DFT results

When a Be vacancy (V$_{Be}$) in tetragonal Be$_{5}$Te$_{3}$Se$_{2}$ (I-4m2) (on the 2a site, fractional coordinates 0, 0, 0) is calculated with r²SCAN with HSE06 band edges (remark: further charges may be stable), the unpaired electrons (charge -1) is 1 and the unpaired electrons (charge -2) is 0.00.
We ran r2SCAN on Ru as a dilute alloying solute in φ-Al$_{10}$Mn$_{3}$ (remark: it replaces Mn) and found that its heat of solution at saturation is 0.36 eV, its change of volume is 2.2 Å³ per solute atom and its solute moment is 0.2 μB.